Cu3Ni2AgIn2 [R3m] by DFT-HSE06 -> cell volume per atom 14.4 Å³ per atom
strontium molybdate(IV) [Imma] by DFT-HSE06 -> cell volume per atom 12.3 Å³ per atom